ordered Ga0.5Al0.5As0.5Sb0.5 (space group Pmm2), -0.5% biaxial strain parallel to (001) by DFT (r2SCAN) → longest distance from Ga to its first shell of neighbours 2.616 Å, strain normal to the (001) plane 0.435 %
Ga3NP2 (space group Imm2), -0.8% biaxial strain parallel to (001) by DFT (PBEsol) → longest distance from Ga to its first shell of neighbours 2.339 Å, strain normal to the (001) plane 0.808 %
AlGaNAs (space group P2221), -1% biaxial strain parallel to (010) by DFT (r2SCAN) → longest distance from Ga to its first shell of neighbours 2.087 Å, strain normal to the (010) plane 1.104 %
GaAlBaSe4 (space group Ama2), -1.5% axial strain in the [001] direction by DFT (r2SCAN) → longest distance from Ga to its first shell of neighbours 2.440 Å, mean transverse strain 0.392 %
InGa3AsBi3 (space group Amm2), +1% biaxial strain parallel to (001) by DFT (r2SCAN) → longest distance from Ga to its first shell of neighbours 2.798 Å, strain normal to the (001) plane -1.081 %
GaNi2Cu2Zr (space group Imm2), -0.5% biaxial strain parallel to (001) by DFT (r2SCAN) → longest distance from Ga to its first shell of neighbours 2.985 Å, strain normal to the (001) plane 0.623 %
GaIn5As3PSb2 (space group P1), -1.2% biaxial strain parallel to (010) by DFT (r2SCAN) → longest distance from Ga to its first shell of neighbours 2.500 Å, strain normal to the (010) plane 1.209 %
ordered Al0.75Ga0.25O (space group P1) by DFT (r2SCAN) → longest distance from Ga to its first shell of neighbours 1.944 Å
ScIn2GaN4 (space group C2/m), -1.5% biaxial strain in the (010) plane by DFT (r2SCAN) → longest distance from Ga to its first shell of neighbours 2.180 Å, strain normal to the (010) plane 0.932 %
ordered Sc0.25Ga0.25Al0.5N (space group Pm), at 4 GPa by DFT (r2SCAN) → longest distance from Ga to its first shell of neighbours 1.983 Å, change in volume -2.069 %
AlGa2N2P (space group Imm2), +0.5% biaxial strain parallel to (100) by hybrid DFT (HSE06) → longest distance from Ga to its first shell of neighbours 2.021 Å, strain normal to the (100) plane -0.258 %
Sc2GaAlN4 (space group C2/m), at 8 GPa by DFT (r2SCAN) → longest distance from Ga to its first shell of neighbours 2.121 Å, change in volume -3.191 %
monoclinic gallium(III) selenide, -0.8% biaxial strain parallel to (001) by DFT (r2SCAN) → longest distance from Ga to its first shell of neighbours 2.462 Å, strain normal to the (001) plane 0.248 %
Ga2Ag2GeO6 (space group C2/m), at 6 GPa by DFT (PBEsol) → longest distance from Ga to its first shell of neighbours 1.990 Å, change in volume -5.221 %
GaInO3 (space group Cmc21), +1.5% axial strain in the [100] direction by r2SCAN+D3(BJ) → longest distance from Ga to its first shell of neighbours 1.963 Å, mean transverse strain -0.819 %
ordered Mn2Ga0.5Al0.5 (space group Cmmm) by DFT (r2SCAN) → longest distance from Ga to its first shell of neighbours 2.843 Å
AlGa5P4Sb2 (space group Pmm2) by hybrid DFT (HSE06) → longest distance from Ga to its first shell of neighbours 2.608 Å
orthorhombic LaGaO3 (space group Pnma), -0.75% biaxial strain in the (001) plane by DFT (r2SCAN) → longest distance from Ga to its first shell of neighbours 1.975 Å, strain normal to the (001) plane 0.588 %
Li2Ga (space group Cmcm), -1% uniaxial strain along [010] by DFT (r2SCAN) → longest distance from Ga to its first shell of neighbours 3.133 Å, mean transverse strain 0.188 %
Al3GaC2O2 (space group Fmm2), +0.8% uniaxial strain along [010] by DFT (r2SCAN) → longest distance from Ga to its first shell of neighbours 1.905 Å, mean transverse strain -0.232 %
Ga2S2Se (space group Cc), -1% biaxial strain parallel to (001) by hybrid DFT (HSE06) → longest distance from Ga to its first shell of neighbours 2.450 Å, strain normal to the (001) plane 0.371 %